Calculated properties

| compound | space group | system | method | remark | result |
|---|---|---|---|---|---|
| ScHf2Mn9 | C2/m | - | PBEsol | doubtful: it relaxed to a cell whose proportions differ from the given one's by over 8% | D(E) averaged from about 0.4 eV below to about 0.4 eV above E_F 1.345 states/eV per atom; near-E_F spin polarization 7.54 %; largest single-site spin moment (m_max) 0.864 Bohr magnetons |
| C₂SbSiTi₄ | P6̄m2 | - | r2SCAN | - | D(E) averaged from about 0.4 eV below to about 0.4 eV above E_F 0.501 states/eV per atom |
| lanthanum nickel aluminum germanide (La₂Ni₃AlGe₄) | C222 | arsenic substituting for germanium (AsGe) (site 1 of 3), site fraction 1/12 | HSE06 | - | D(E) averaged from about 0.4 eV below to about 0.4 eV above E_F 0.318 states/eV per atom |
| Pd4Si | Fdd2 | Sn substituting for Si, 1 in 6 | r2SCAN | - | D(E) averaged from about 0.4 eV below to about 0.4 eV above E_F 0.442 states/eV per atom |
| lithium barium ruthenium oxide (LiBa₂RuO₆) | R3̄m | calcium substituting for lithium (CaLi), site fraction 1/4 | PBEsol | - | D(E) averaged from about 0.4 eV below to about 0.4 eV above E_F 0.510 states/eV per atom; near-E_F spin polarization 29.54 %; total magnetization of the cell 4.125 Bohr magnetons; largest single-site spin moment (m_max) 0.762 Bohr magnetons |
| intermetallic Zr₂In₉ | P3̄m1 | tantalum substituting for zirconium (TaZr), site fraction 1/6 | optB88-vdW | - | D(E) averaged from about 0.4 eV below to about 0.4 eV above E_F 0.450 states/eV per atom |
| intermetallic AgGa₇ | Fm3̄m | germanium substituting for gallium (GeGa) (next to 12 Ga), site fraction 1/28 | SG4 | doubtful | D(E) averaged from about 0.4 eV below to about 0.4 eV above E_F 0.399 states/eV per atom |
| Be2Hf | P6/mmm | neutral N interstitial, 36-atom cell | GAM | - | D(E) averaged from about 0.4 eV below to about 0.4 eV above E_F 0.480 states/eV per atom |
| intermetallic Ru₄FeAl₃ | P4/mmm | manganese substituting for iron (MnFe), site fraction 1/4 | PBEsol | - | D(E) averaged from about 0.4 eV below to about 0.4 eV above E_F 0.607 states/eV per atom; near-E_F spin polarization 0.28 %; total magnetization of the cell 0.191 Bohr magnetons; largest single-site spin moment (m_max) 2.440 Bohr magnetons |
| magnesium yttrium copper silicide (Mg₃Y₃CuSi₂) | P6̄2m | - | OFR2 | - | D(E) averaged from about 0.4 eV below to about 0.4 eV above E_F 0.366 states/eV per atom |
| MgNbPd6 | P4/mmm | Ti substituting for Nb, 1 in 4 | HISS | - | D(E) averaged from about 0.4 eV below to about 0.4 eV above E_F 0.262 states/eV per atom |
| manganese zinc carbide (Mn₃ZnC₂) | P6₃/mmc | nickel substituting for manganese (NiMn) (3-fold site), site fraction 1/24 | HSE06 | - | D(E) averaged from about 0.4 eV below to about 0.4 eV above E_F 0.282 states/eV per atom; near-E_F spin polarization -0.61 %; total magnetization of the cell 62.85 Bohr magnetons; largest single-site spin moment (m_max) 3.102 Bohr magnetons |
| intermetallic Fe₃Co₂Ni₃ | P4mm | manganese substituting for iron (MnFe) (site 1 of 3), x_Mn = 8.33% | r2SCAN | - | D(E) averaged from about 0.4 eV below to about 0.4 eV above E_F 0.814 states/eV per atom; near-E_F spin polarization -67.82 %; total magnetization of the cell 55.88 Bohr magnetons; largest single-site spin moment (m_max) 3.212 Bohr magnetons |
| intermetallic Pt₂Zn₃Sn₂ | P6₃/mmc | neutral interstitial zinc (Znᵢ), 42-atom simulation cell | PBEsol | - | D(E) averaged from about 0.4 eV below to about 0.4 eV above E_F 0.257 states/eV per atom |
| strontium rhodium bismuth antimonide (Sr₂Rh₄BiSb₃) | C222 | neutral antimony vacancy defect (VSb) (5-fold site), 30-atom simulation cell | PBEsol | - | D(E) averaged from about 0.4 eV below to about 0.4 eV above E_F 0.600 states/eV per atom |
| barium platinum tin germanide (Ba₂Pt₆SnGe) | C2/m | neutral interstitial platinum (Ptᵢ), 30-atom simulation cell | optB88-vdW | - | D(E) averaged from about 0.4 eV below to about 0.4 eV above E_F 0.386 states/eV per atom |
| intermetallic Ru₂CoAl₃ | Fmmm | zinc substituting for aluminum (ZnAl) (next to 2 Co and 6 Ru), site fraction 1/12 | SCAN+rVV10 | - | D(E) averaged from about 0.4 eV below to about 0.4 eV above E_F 0.625 states/eV per atom |
| calcium platinum aluminum silicide (Ca₂Pt₄Al₃Si) | P4̄m2 | neutral aluminum-on-platinum antisite defect (AlPt) (site 1 of 3), 30-atom simulation cell | PBEsol | - | D(E) averaged from about 0.4 eV below to about 0.4 eV above E_F 0.468 states/eV per atom |
| intermetallic MnAl₃ | I4/mmm | zinc substituting for aluminum (ZnAl) (site 1 of 2), site fraction 1/27 | HSE06 | - | D(E) averaged from about 0.4 eV below to about 0.4 eV above E_F 0.354 states/eV per atom; near-E_F spin polarization -1.37 %; total magnetization of the cell 25.59 Bohr magnetons; largest single-site spin moment (m_max) 3.488 Bohr magnetons |
| O₄Te₃U₄ | I4/mmm | - | MS-B86bl | doubtful | D(E) averaged from about 0.4 eV below to about 0.4 eV above E_F 1.736 states/eV per atom; near-E_F spin polarization 98.35 % |
| intermetallic HfRh₆Al₅ | C2/m | - | HSE06 | - | D(E) averaged from about 0.4 eV below to about 0.4 eV above E_F 0.282 states/eV per atom |
| hafnium titanium zirconium oxide (HfTiZr₂O₂) | Pm | - | r2SCAN | - | D(E) averaged from about 0.4 eV below to about 0.4 eV above E_F 0.325 states/eV per atom; arithmetic mean of the Voigt and Reuss shear moduli 104.4 GPa; VRH-averaged elastic modulus E 262.0 GPa; ΔE_mix vs. P3m1 HfZrO and P3m1 TiZrO 6.873 meV/atom; Poisson's ratio (Voigt–Reuss–Hill average) 0.255; polycrystalline longitudinal elastic wave velocity v_l 6.231 km s⁻¹ |
| LaPdGa5 | P4/mmm | - | OFR2 | - | D(E) averaged from about 0.4 eV below to about 0.4 eV above E_F 0.415 states/eV per atom |
| intermetallic LaZnGa₃ | I4mm | neutral gallium-on-zinc antisite defect (GaZn), 25-atom simulation cell | HSE06 | - | D(E) averaged from about 0.4 eV below to about 0.4 eV above E_F 0.223 states/eV per atom |